Calculated properties

r2SCAN gives BeOsSi in I4mm a cell parameter a of 2.990 Å, a cell parameter along the c axis of 7.596 Å, a ρ$_{calc}$ of 11.11 g/cc, a mean nearest-neighbor separation of 2.455 Å and a minimum atomic pair distance r$_{min}$ of 2.453 Å.
r2SCAN predicts that the V$_{Zn}^{0}$ defect (site 2 of 2) in CuHf$_5$Zn$_4$ in P4/mmm (40-atom host supercell) has a mean outward displacement of first-shell atoms from the defect site of -0.078 Å and a maximum host-atom displacement of 0.141 Å.
r2SCAN gives CIn$_5$N$_5$Sc in P1 (closely spaced impurity pair) an energy change ΔE on forming the pair from isolated defects of -0.311 eV.
MS-PBEl gives Hf$_3$ScTe$_8$ in C2/m an average DOS within approximately ±0.4 eV of the Fermi level of 0.261 states/eV per atom.
HSE06 gives Au$_2$Pd$_6$Pt in C2/m (remark: doubtful: it includes the strain energy of another functional's geometry) a formation energy of -0.1 eV atom⁻¹.
G0W0+BSE predicts that AlO$_4$V in Cmcm has a binding energy of the lowest Q = 0 exciton of 1.284 eV, a lowest dipole-allowed exciton energy of 4.492 eV and a BSE refractive index at 589 nm of 1.999.
r2SCAN predicts that a neutral Pd vacancy in V3Mo2Pd in P4/mmm (24-atom cell) has an average DOS within approximately ±0.4 eV of the Fermi level of 0.903 states/eV per atom.
r2SCAN+SOC gives the (100) surface of HgZnSeTe in Pmn21 (6.4 Å film) a CBM depth below vacuum of 3.9 eV.
MS0 gives Y3Cu2 in Cmmm (remark: doubtful: it includes the strain energy of another functional's geometry) a formation energy of -0.2 eV atom⁻¹.
r2SCAN predicts that TiNbW2N4 in Amm2 has a cell parameter a of 2.882 Å, a lattice parameter b of 5.643 Å and a cell parameter along the c axis of 9.989 Å.
r2SCAN predicts that a (311)-oriented surface of awaruite (FeNi$_3$) (slab thickness = 4.2 Å) has a net magnetic moment μ of 1.3 Bohr magnetons per atom.
PBEsol predicts that BaGa$_2$Te$_4$ in Cccm has a formation energy of -0.8 eV atom⁻¹.
r2SCAN gives a (110)-oriented surface of MnRhTe in F$\bar{4}$3m (slab thickness = 6.4 Å) a net magnetic moment μ of 1.3 Bohr magnetons per atom.
HSEsol gives the (110) surface of Ra2LaOsO6 in Fm-3m (12.2 Å film) (remark: not the ground state; doubtful: this k-mesh is coarse for a metal) an ionization potential of 3.8 eV.
HSE06 gives the Ga$_{In}$ defect in InNi$_2$Np$_2$ in P4/mbm (1 in every 6 substituted) (remark: not the ground state) an average DOS within approximately ±0.4 eV of the Fermi level of 0.526 states/eV per atom, a spin polarisation of the electronic states near the Fermi level of 12.95 %, a M$_{tot}$ per cell of 47.7 Bohr magnetons and a maximum spin magnetic moment on a single atom of 3.553 Bohr magnetons.
r2SCAN+D3(BJ)-ATM predicts that a (11$\bar{2}$0)-oriented surface of BeS$_2$Se$_2$Zn$_3$ in R3m (slab thickness = 9.5 Å) has a surface energy per unit area of 0.6 J m⁻².
PBEsol predicts that the V$_{Mg}^{0}$ defect (next to 12 Mg) in AlCuMg$_{14}$ in P$\bar{6}$m2 (48-atom host supercell) has an average DOS within approximately ±0.4 eV of the Fermi level of 0.368 states/eV per atom.
HSE06 gives Sc3Au4 in I4/mmm a computed E$_g$ of 0.0 eV.
WC gives the V$_{F}^{0}$ defect (site 3 of 3) in CuF$_5$Zn in C2/c (28-atom host supercell) (remark: not the ground state; doubtful: the moment doesn't fit the electron count, so bands are partly filled on this k-mesh) a M$_{tot}$ per cell of 5.543 Bohr magnetons and a maximum spin magnetic moment on a single atom of 0.965 Bohr magnetons.
TM predicts that the V$_{Al}^{0}$ defect in Al$_3$CuGe$_2$Zr$_3$ in P$\bar{6}$2m (27-atom supercell, referenced to the pure elements) (remark: doubtful: it includes the strain energy of another functional's geometry) has a formation energy E$_f$ of 2.3 eV.
r2SCAN gives FeGeMg$_2$Rh$_4$ in P4/mmm a cell parameter a of 4.276 Å and a cell parameter along the c axis of 6.061 Å.
PBEsol gives Co$_4$Mn in I4/m (remark: doubtful; without LO-TO splitting) a highest-frequency Γ mode without LO–TO splitting of 255 1/cm.
HSE06+D3(BJ) gives TaW2ReSe8 in No. 25 a net magnetic moment μ of 0.0 Bohr magnetons per atom.
r2SCAN predicts that a (010)-oriented surface of AsMgNi$_2$ in Cmcm (slab thickness = 9.6 Å) has a computed E$_g$ of 0.0 eV.